First-principles data

1. Hg₃Zn₃Se₂Te₄ in Cm, monoclinic, V_{Se} (q = 0) defect (site 1 of 2), supercell size: 36 atoms: DFT-HSE06 computed widest gap in the density of states around E_F 1.059 eV, computed ε(lowest unoccupied) − ε(highest occupied) 1.059 eV
2. ordered Mg₀.₂Cd₀.₈O, thin (001)-oriented layer, ≈9-Å-thick layer: DFT-r2SCAN ionization energy 4.96 eV
3. V5Mo4Rh in P4/mmm, (110) surface, 8.6 Å film: r2SCAN+SOC density of states N(E) averaged over approximately E_F ± 0.2 eV 0.922 states/eV per atom
4. TiPd in P4/mmm, In substituting for Pd, 1 in 16: DFT-PBEsol density of states N(E) averaged over approximately E_F ± 0.4 eV 1.123 states/eV per atom
5. IrNi₂Sb₆ (iridium nickel antimonide) in P3̄1m, trigonal: MACE-MPA-0 (machine-learned potential) elastic constant C44 66.05 GPa, Poisson's ratio (Hill) 0.289, polycrystalline longitudinal elastic wave velocity v_l 4.371 km/s, polycrystalline transverse sound velocity 2.381 km/s, Debye characteristic temperature from elastic data 280.8 K
6. LaCoZn intermetallic in P31m, trigonal, V_{La} (q = 0) defect, supercell size: 27 atoms: DFT-PBEsol density of states N(E) averaged over approximately E_F ± 0.4 eV 0.856 states/eV per atom
7. PdNi₃GeSi(112̄0) in P3m1, trigonal, 4.0 Å thick: DFT-r2SCAN computed electronic band gap 0.00 eV
8. YMnFeSi₂ (yttrium manganese iron silicide) in I4̄m2, tetragonal, (100) slab, 5.8 Å thick: PBEsol+DMFT computed electronic band gap 0.00 eV
9. Ti₂Rh intermetallic in I4/mmm, tetragonal, Zn_{Rh} defect, on 1 of 9 sublattice sites: vdW-DF-cx density of states N(E) averaged over approximately E_F ± 0.4 eV 0.665 states/eV per atom
10. Ti4MnSe8 in R-3m, Sn substituting for Ti (site 2 of 2), 1 in 16: DFT-r2SCAN lattice constant a 7.245 angstrom, cell parameter along the c axis 19.18 angstrom, mean dopant–neighbour distance over the 6 closest atoms 2.703 angstrom, change in cell volume per atom 1.722 %
11. Ir₈Rh₂Co intermetallic in C2/m, monoclinic: DFT-r2SCAN net spin moment 0.19 μB/atom
12. AuNiBi₂ intermetallic in P3̄m1, trigonal, (101̄0) slab, 15.0 Å thick: DFT-PBEsol specific surface energy 0.66 J m-2
13. CaRh₂GaGe (calcium rhodium gallium germanide) in P4/nmm, tetragonal: DFT-PBEsol (remark: without LO-TO splitting) highest-frequency Γ mode without LO–TO splitting 270 cm^-1
14. D019 Fe3Ge in P63/mmc, (10-11) surface, 12.0 Å film: DFT-r2SCAN (remark: doubtful) specific surface energy 1.91 J m-2
15. TaMoSi in Ima2: PET-OMat-S (machine-learned potential) bulk elastic modulus 226 GPa
16. VW₃CN₃ in P3m1, trigonal, Nᵢ (q = 0) defect, vs. pure elements, 32 atoms/cell: DFT-r2SCAN energy of formation 3.44 eV
17. Ni10Si2Se3S in Amm2: r2SCAN+D3(BJ) density of states N(E) averaged over approximately E_F ± 0.4 eV 0.541 states/eV per atom, mixing enthalpy with respect to I4/mmm Ni₅SiSe₂ and I4/mmm Ni₅SiS₂ -0.530 meV per atom
18. ordered Mg₀.₂₅Hg₀.₇₅Te in R3m, rhombohedral, Cd_{Hg} defect (site 2 of 3), 16.7% Cd-doped: optB86b-vdW computed ε(lowest unoccupied) − ε(highest occupied) 0.000 eV
19. V₈Cr intermetallic in I4/mmm, tetragonal, (100) slab, 8.8 Å thick: DFT (LDA) workfunction 4.04 eV
20. Cs₂TlSb (cesium thallium antimonide) in Imm2, orthorhombic, (010) slab, 9.4 Å thick: WC computed electronic band gap 0.18 eV
21. Sc₅Si₂Te₂(001) in Cmce, orthorhombic, 10.8 Å thick: DFT-r2SCAN ⟨d_NN⟩ 2.726 angstrom, slab thickness between the outermost nuclei 9.422 angstrom, minimum distance between any two atoms 2.484 angstrom
22. Ti₅Ge₃ (titanium germanide) in P6₃/mcm, hexagonal: r2SCAN-L density of states N(E) averaged over approximately E_F ± 0.4 eV 0.741 states/eV per atom
23. Nb₂Rh₂InSb (niobium rhodium indium antimonide) in I4̄2d, tetragonal, (110) slab, 8.7 Å thick: WC workfunction 4.08 eV
24. TaGa₂Al intermetallic in I4/mmm, tetragonal: PET-OMAD-S (machine-learned potential) heat of formation -0.23 eV atom⁻¹
25. B2 VTc(110), 10.6 Å thick: DFT-HSE06 (remark: doubtful: it includes the strain energy of another functional's geometry) specific surface energy 3.44 J m-2
26. ordered Zr₀.₇₅Ti₀.₂₅N in P1̄, triclinic, P_{N} defect (next to 1 Ti and 5 Zr), on 1 of 16 sublattice sites: DFT-PBEsol substitution energy 3.45 eV
27. Ti7Fe5Co in Cm: DFT-r2SCAN (remark: doubtful) density of states N(E) averaged over approximately E_F ± 0.4 eV 0.876 states/eV per atom, electron spin polarization in an energy window around E_F 3.13 %, largest on-site spin moment 2.371 μ_B
28. La₂Rh₄AgAs₃ (lanthanum rhodium silver arsenide) in C222, orthorhombic: DFT-PBEsol density of states N(E) averaged over approximately E_F ± 0.4 eV 0.555 states/eV per atom
29. Ba₂Au₆Ge₃ (barium gold germanide) in P6̄2m, hexagonal, (101̄0) slab, 13.6 Å thick: DFT-r2SCAN specific surface energy 0.52 J m-2
30. Ti₄GeSb₇ in Pm, monoclinic, V_{Ti} (q = 0) defect (site 4 of 4), supercell size: 24 atoms: DFT-r2SCAN average outward relaxation of the first-neighbor shell around the defect -0.006 angstrom, greatest distance moved by any host atom 0.129 angstrom
31. LaRu₂B₂ (lanthanum ruthenium boride) in Fddd, orthorhombic, (010) slab, 6.8 Å thick: HSE03 (remark: doubtful: it includes the strain energy of another functional's geometry) specific surface energy 2.10 J m-2
32. Sr₃Bi₂ intermetallic in R3̄c, rhombohedral, Sb_{Bi} defect, on 1 of 12 sublattice sites: DFT-r2SCAN lattice constant a 8.553 angstrom, cell parameter along the c axis 21.88 angstrom, mean dopant–neighbour distance over the 6 closest atoms 3.325 angstrom, change in cell volume per atom -0.378 %